First-principles data

Within DFT-r2SCAN, a neutral I vacancy defect (site 2 of 2) in rhombohedral Na2LaTlI6 (No. 146) (30-atom simulation cell) is found to have a total magnetization of the cell of 1 μ_B and a highest spin moment of any atom of 0.252 μ_B.